Calculated properties

Crystal; Space group; Case; Method; Result
La6UO12; R-3; -; DFT (r2SCAN); ΔH_f -3.7 eV per atom
VO2F; Cc; -; DFT (r2SCAN); "crystallographic density D_x 3.44 g/cm³; ΔE vs. competing phases -7 meV/atom; cohesive energy per atom 5.45 eV per atom"
AlIBr4; C2/c; -; hybrid DFT (HSE06); theoretical min. direct gap 2.48 eV
KAs4O6I; P6/mmm; -; hybrid DFT (HSE06); theoretical min. direct gap 4.19 eV
KI2O5F; Cm; -; r2SCAN+rVV10; ΔH_f -0.9 eV per atom
La3O3(BO3); Pmn21; -; DFT (r2SCAN); "crystallographic density D_x 4.78 g/cm³; cohesive energy per atom 6.88 eV per atom"
wurtzite aluminum antimonide; -; -; r2SCAN+rVV10; mean effective mass m* of the heavier charge carrier 0.57 m0
BaH2; Pnma; -; r2SCAN+rVV10; "Brillouin figure (n⁷p²/ρv)_max 275 10⁻⁹ m² s/kg; dn_avg/dP 17.40 10⁻³ per GPa; maximum stress-optic coefficient 6.24 per TPa; maximum acousto-optic figure of merit M_2 for longitudinal waves 12.65 10⁻¹⁵ s³/kg"
PbCdF6; R-3; -; DFT (r2SCAN); static relative permittivity 7
Nb3Ge2; P4/mbm; element: Ge; a learned potential, harmonic, on a structure that the potential relaxed and DFT didn't; "minimum optical mode frequency at Γ from a machine-learning force field (MLFF, imaginary modes negative) 91 cm-1; highest zone-centre mode wavenumber from an ML force field neglecting LO/TO splitting 294 cm-1; minimum phonon frequency over cell-doubling q-points with a machine-learned interatomic potential (negative values denote imaginary frequencies) 74 cm-1; MLIP minimum phonon frequency ω_min (negative if imaginary, otherwise 0) 0 cm-1; upper limit of the phonon spectrum predicted by an ML potential 305 cm-1; first moment of the normalised phonon DOS from a machine-learned potential 191 cm-1"
YZn4Al4P8; P-3m1; -; DFT (r2SCAN); "ΔE vs. competing phases 29 meV/atom; N(E_F) 0.14 per eV per atom"
sodium tetrasilicate (Na2Si4O9); P-1; -; r2SCAN+rVV10; mean atomic volume 14 Å³ per atom
Zn2NiGeO5; Cm; -; PET-OMat, Reuss's bound at 300 K (on a structure that the potential relaxed and DFT didn't); K_R (300 K, MLIP) 136 GPa
HgCdI4; P-4m2; -; DFT (r2SCAN); electron effective mass averaged in the layer plane from r2SCAN 0.27 m0
Ba3ZnO4; R3m; -; DFT (r2SCAN); "hydrostatic piezoelectric charge coefficient 1.9 pC/N; minimum principal strain per unit electric field along the polar axis -4.1 pC/N; max. piezoelectric shear coefficient d_shear 32.6 pC/N; maximum thickness-shear electromechanical coupling coefficient k² 13.3 %"
ZrNbSe; P4/nmm; -; DFT (r2SCAN); mean atomic volume 21 Å³ per atom